{"formula": "Ca4BiTe2Br", "sg": "I4/mmm", "case": "(100) surface, 15.7 Å film", "xc": "HSE06", "VBM depth below vacuum [eV]": 4.33}
{"formula": "monoclinic BaAsF", "sg": "#12", "case": "(010) surface, 8.9 Å film", "xc": "r2SCAN+rVV10", "VBM depth below vacuum [eV]": 2.53}
{"formula": "monoclinic Cd3O2Cl2", "sg": "#14", "case": "(001) surface, 8.9 Å film", "xc": "LDA", "VBM depth below vacuum [eV]": 6.64}
{"formula": "orthorhombic RbAgO2", "sg": "#63", "case": "(100) surface, 7.0 Å film", "xc": "HISS", "VBM depth below vacuum [eV]": 5.62}
{"formula": "ferrous fluoride (FeF2)", "case": "slab cut parallel to the (001) plane, about 10 Å thick, with Br for the outermost F", "xc": "HSE06", "remark": "doubtful: the result may owe much to the strain of another method's geometry", "VBM depth below vacuum [eV]": 6.80}
{"formula": "ReSeTe", "case": "neutral Te-on-Se antisite (site 2 of 2) in a sheet, 36-atom cell", "xc": "r2SCAN", "remark": "doubtful", "VBM depth below vacuum [eV]": 5.06}
{"formula": "trigonal MgZn3Te4", "sg": "#156", "case": "(11-20) surface, 10.8 Å film", "xc": "LDA", "VBM depth below vacuum [eV]": 5.60}
{"formula": "InSnCrF6", "sg": "P3", "case": "sheet, 1 layer", "xc": "MS1", "remark": "doubtful", "VBM depth below vacuum [eV]": 7.91}
{"formula": "monoclinic RhPoAt", "sg": "#12", "case": "two-dimensional crystal, 1 layer", "xc": "rVV10", "VBM depth below vacuum [eV]": 4.83}
{"formula": "tetragonal rubidium aluminate (RbAlO2)", "sg": "#122", "case": "(110) surface, 7.9 Å film", "xc": "HSE12s", "VBM depth below vacuum [eV]": 5.84}
{"formula": "monoclinic monocalcium aluminate (CaAl2O4)", "sg": "#11", "case": "(010) surface, 3.8 Å film", "xc": "HSEsol", "VBM depth below vacuum [eV]": 6.42}
{"formula": "Rb2TiCl4Br2", "sg": "I4/mmm", "case": "(100) surface, 10.7 Å film", "xc": "LDA", "VBM depth below vacuum [eV]": 6.85}
{"formula": "orthorhombic MgNb2S4", "sg": "#58", "case": "(001) surface, 5.0 Å film", "xc": "r2SCAN", "VBM depth below vacuum [eV]": 4.63}
{"formula": "BiGaSe3", "sg": "P21/m", "case": "(010) surface, 15.6 Å film", "xc": "r2SCAN", "remark": "doubtful: the cells may differ in a second way, such as a distortion that only some of them made, so their differences needn't come from the stated change", "VBM depth below vacuum [eV]": 5.40}
{"formula": "tetragonal K2LiScCl6", "sg": "#87", "case": "(100) surface, 13.8 Å film", "xc": "PBEsol", "VBM depth below vacuum [eV]": 6.95}
{"formula": "tetragonal Sr2ScO3F", "sg": "#129", "case": "(100) surface, 6.0 Å film", "xc": "r2SCAN", "VBM depth below vacuum [eV]": 4.05}
{"formula": "RaFAt", "sg": "P4/nmm", "case": "(100) surface, 9.6 Å film", "xc": "r2SCAN", "VBM depth below vacuum [eV]": 4.96}
{"formula": "CsScGeBr6", "sg": "P312", "case": "(11-20) surface, 14.0 Å film", "xc": "SG4", "VBM depth below vacuum [eV]": 6.26}
{"formula": "triclinic CsTiSeS2", "sg": "#2", "case": "(110) surface, 13.7 Å film", "xc": "r2SCAN", "VBM depth below vacuum [eV]": 4.13}
{"formula": "orthorhombic InGa4Sb5", "sg": "#44", "case": "(010) surface, 10.9 Å film", "xc": "r2SCAN", "VBM depth below vacuum [eV]": 4.62}
{"formula": "orthorhombic BeZnTe2", "sg": "#33", "case": "(010) surface, 12.4 Å film", "xc": "r2SCAN", "VBM depth below vacuum [eV]": 5.54}
{"formula": "orthorhombic MgZn2S3", "sg": "#36", "case": "(100) surface, 17.4 Å film", "xc": "HSE06", "VBM depth below vacuum [eV]": 7.15}
{"formula": "BeZn3Se4", "sg": "I-42m", "case": "(100) surface, 13.8 Å film", "xc": "HSEsol", "VBM depth below vacuum [eV]": 6.62}
{"formula": "BaBi2F12", "sg": "P-1", "case": "sheet, 2 layers", "xc": "r2SCAN+D4", "VBM depth below vacuum [eV]": 11.09}